r2SCAN predicts that orthorhombic GaSr4ON3 in Pbca, no. 61 has an elastic constant (C44) of 49.0 GPa, an elastic constant (C55) of 62.0 GPa and an elastic constant (C66) of 26.5 GPa.

r²SCAN+rVV10 predicts that Ba2SrAl2P4 in C2/m has an elastic constant (C11) of 93.1 GPa, an elastic constant (C12) of 20.7 GPa, an elastic constant (C13) of 21.5 GPa, an elastic constant (C22) of 106 GPa, an elastic constant (C23) of 27.9 GPa and an elastic constant (C33) of 92.6 GPa.

r2SCAN predicts that triclinic TiZrCa2Si2O10 in P-1, no. 2 has an elastic constant (C44) of 79.9 GPa, an elastic constant (C55) of 81.2 GPa, an elastic constant (C66) of 82.3 GPa, an elastic constant (C14) of -6.4 GPa, an elastic constant (C15) of 35.9 GPa and an elastic constant (C16) of -44.9 GPa.

r2SCAN predicts that RbPO3 in P21/c has an elastic constant (C44) of 9.7 GPa, an elastic constant (C55) of 6.9 GPa, an elastic constant (C66) of 24.7 GPa, an elastic constant (C15) of -3.5 GPa, an elastic constant (C25) of 2.0 GPa and an elastic constant (C35) of -3.0 GPa.

r2SCAN predicts that monoclinic Mn2Ag2GeS6 in C2/m, no. 12 has an elastic constant (C11) of 80.6 GPa, an elastic constant (C12) of 38.5 GPa, an elastic constant (C13) of 28.7 GPa, an elastic constant (C22) of 124 GPa, an elastic constant (C23) of 24.9 GPa and an elastic constant (C33) of 89.6 GPa.

r²SCAN+rVV10 gives triclinic C10H8Cl3N3OS in P-1, no. 2 an elastic constant (C24) of -0.1 GPa, an elastic constant (C25) of -1.3 GPa, an elastic constant (C26) of 1.2 GPa, an elastic constant (C34) of 3.8 GPa, an elastic constant (C35) of 6.3 GPa and an elastic constant (C36) of -1.7 GPa.

r2SCAN predicts that tetragonal Al3Zn4CuY2 in P-4m2, no. 115 has an elastic constant (C11) of 146 GPa, an elastic constant (C12) of 40.8 GPa, an elastic constant (C13) of 69.6 GPa, an elastic constant (C33) of 127 GPa, an elastic constant (C44) of 47.8 GPa and an elastic constant (C66) of 46.0 GPa.

r2SCAN gives monoclinic Zn4Pd2Sr3 in C2/m, no. 12 an elastic constant (C46) of 0.6 GPa.

r2SCAN predicts that trigonal Sn2AuRh in P-3m1, no. 164 has an elastic constant (C11) of 153 GPa, an elastic constant (C12) of 109 GPa, an elastic constant (C13) of 77.8 GPa, an elastic constant (C33) of 241 GPa, an elastic constant (C44) of 50.6 GPa and an elastic constant (C14) of 6.5 GPa.

r2SCAN gives Ta2Co3Ni2 in C2/m an elastic constant (C11) of 329 GPa, an elastic constant (C12) of 172 GPa, an elastic constant (C13) of 98.6 GPa, an elastic constant (C22) of 284 GPa, an elastic constant (C23) of 171 GPa and an elastic constant (C33) of 251 GPa.

r2SCAN predicts that monoclinic ScAgF4 in P21/c, no. 14 has an elastic constant (C11) of 62.3 GPa, an elastic constant (C12) of 43.2 GPa, an elastic constant (C13) of 33.3 GPa, an elastic constant (C22) of 77.9 GPa, an elastic constant (C23) of 48.9 GPa and an elastic constant (C33) of 87.7 GPa.

r2SCAN predicts that orthorhombic CoY2C4 in Ibam, no. 72 has an elastic constant (C44) of 55.8 GPa, an elastic constant (C55) of 70.1 GPa and an elastic constant (C66) of 45.3 GPa.

r2SCAN gives tetragonal Sc5SiSe4 in I4/m, no. 87 an elastic constant (C16) of 14.6 GPa.

r2SCAN predicts that monoclinic Zn2AgCa8 in C2/m, no. 12 has an elastic constant (C46) of 2.1 GPa.

r2SCAN predicts that hexagonal AlNb4SiC2 in P-6m2, no. 187 has an elastic constant (C11) of 303 GPa, an elastic constant (C12) of 117 GPa, an elastic constant (C13) of 157 GPa, an elastic constant (C33) of 306 GPa and an elastic constant (C44) of 167 GPa.

r2SCAN gives Ca4Ni3Zn in Pmm2 an elastic constant (C44) of 28.6 GPa, an elastic constant (C55) of 22.0 GPa and an elastic constant (C66) of 22.8 GPa.

r²SCAN+rVV10 gives tetragonal InMg2AgTe4 in I-42m, no. 121 an elastic constant (C11) of 51.8 GPa, an elastic constant (C12) of 36.3 GPa, an elastic constant (C13) of 35.7 GPa, an elastic constant (C33) of 50.0 GPa, an elastic constant (C44) of 18.3 GPa and an elastic constant (C66) of 18.9 GPa.

r²SCAN+rVV10 gives triclinic C16H16O14U in P-1, no. 2 an elastic constant (C11) of 44.0 GPa, an elastic constant (C12) of 17.2 GPa, an elastic constant (C13) of 18.5 GPa, an elastic constant (C22) of 18.8 GPa, an elastic constant (C23) of 11.7 GPa and an elastic constant (C33) of 89.9 GPa.

r2SCAN gives tetragonal Al2LaSr2O7 in I4/mmm, no. 139 an elastic constant (C11) of 245 GPa, an elastic constant (C12) of 107 GPa, an elastic constant (C13) of 108 GPa, an elastic constant (C33) of 256 GPa, an elastic constant (C44) of 69.7 GPa and an elastic constant (C66) of 100 GPa.

r2SCAN gives tetragonal Nb5Ge2As in I4/mcm, no. 140 an elastic constant (C11) of 354 GPa, an elastic constant (C12) of 107 GPa, an elastic constant (C13) of 131 GPa, an elastic constant (C33) of 301 GPa, an elastic constant (C44) of 108 GPa and an elastic constant (C66) of 102 GPa.

r2SCAN predicts that monoclinic Pt2CaSb2 in P21/m, no. 11 has an elastic constant (C11) of 135 GPa, an elastic constant (C12) of 75.3 GPa, an elastic constant (C13) of 95.7 GPa, an elastic constant (C22) of 122 GPa, an elastic constant (C23) of 82.8 GPa and an elastic constant (C33) of 126 GPa.

r2SCAN gives triclinic Cu6Rh2Ni in P-1, no. 2 an elastic constant (C45) of -25.0 GPa, an elastic constant (C46) of 12.2 GPa and an elastic constant (C56) of -7.5 GPa.

r²SCAN+U gives triclinic CoMn2Ti3P6O24 in P1, no. 1 an elastic constant (C45) of -3.1 GPa, an elastic constant (C46) of -0.4 GPa and an elastic constant (C56) of 0.9 GPa.

r2SCAN predicts that tetragonal FeTaZr2 in P4mm, no. 99 has an elastic constant (C11) of 223 GPa, an elastic constant (C12) of 73.3 GPa, an elastic constant (C13) of 90.2 GPa, an elastic constant (C33) of 123 GPa, an elastic constant (C44) of 53.5 GPa and an elastic constant (C66) of 42.8 GPa.